DFT results

monoclinic copper cadmium tin oxide Cu2CdSnO4 [C2/m], (001) in-plane biaxial strain of +1% | GGA-PBEsol | V/N: 14.0 Å3/atom
monoclinic GeSi2O6 [C2], (001) in-plane biaxial strain of -1% | GGA-PBEsol | effective mass of electrons: 0.52 m0
21R-silicon carbide [R3m] | GGA-PBE (remark: doubtful: it includes the strain energy of another functional's geometry) | formation energy from the elements: -0.27 eV/atom; vs measured: SiC (cubic, beta, F-43m): formation enthalpy = -65.3 kJ/mol (298.15 K)
hexagonal indium gallium aluminum sulfide In2GaAlS6 [P-6m2] | rSCAN (remark: doubtful: it includes the strain energy of another functional's geometry) | formation energy from the elements: -0.81 eV/atom
cubic magnesium zinc selenide Mg3ZnSe4 [Pm-3m] | GGA-PBEsol | Hill shear modulus: 42.55 GPa | aggregate Young's modulus Y (VRH): 105.9 GPa | elastic modulus C11: 129.1 GPa | elastic modulus C12: 38.89 GPa | elastic modulus C44: 40.92 GPa | Voigt-Reuss-Hill Poisson ratio ν_VRH: 0.244
orthorhombic cadmium manganese zinc sulfide CdMnZnS3 [Imm2], (001) in-plane biaxial strain of +0.75% | GGA-PBEsol | effective mass of electrons: 0.31 m0
rhombohedral Pb6PAs3 [R-3m] | PET-OMAD-S (machine-learned potential) | V/N: 32.4 Å3/atom
rhombohedral titanium ruthenium oxide TiRuO3 [R-3] | GW (G₀W₀@PBE) | theoretical band-gap energy: 0.87 eV
Hf4Se4TeS3, nanosheet | GGA-PBE (remark: doubtful) | CBM depth below vacuum: 5.04 eV
Ag [Fm-3m] | GGA-PBE | bulk modulus B: 91 GPa; vs measured: bulk modulus = 100.7 GPa (298 K, isothermal)
ZrZn3 [P63/mmc] | r²SCAN | electronic density of states near the Fermi level (within about 0.2 eV): 0.392 states/eV per atom
orthorhombic Au-Ag-Al compound AuAgAl4 [Cccm] | GGA-PBEsol | formation energy from the elements: -0.13 eV/atom